First-principles data

| compound | system | theory | remark | log10 of the total one-step unimolecular decomposition rate by way of monomers in s⁻¹ (100 °C) | log10 of the total one-step unimolecular decomposition rate by way of monomers in s⁻¹ (200 °C) | log10 of the total one-step unimolecular decomposition rate by way of monomers in s⁻¹ (300 °C) | log10 of the total one-step unimolecular decomposition rate by way of monomers in s⁻¹ (400 °C) |
|---|---|---|---|---|---|---|---|
| gaseous BH3 | 10 Pa in 100 Pa N2 | unimolecular rate theory on r²SCAN-D4//PBE0-D3(BJ) | the same calculation in ωB97M-V missed its lab check on main-group rates; the vapour is mostly oligomers, which may decompose faster; faster routes may be missing | -47.4 | -33.9 | -25.1 | -19.0 |